{"compound": "CuNi₃Ca₂P₄", "space_group": "P4̄m2", "method": "r²SCAN", "energy of formation [eV/atom]": -0.83}
{"compound": "Ga₅AgSc₆", "space_group": "Cmmm", "method": "r²SCAN", "mean Bader basin volume (Sc) [Å³]": 12.2, "mean Bader basin volume (Ag) [Å³]": 24.9, "mean Bader basin volume (Ga) [Å³]": 25.8}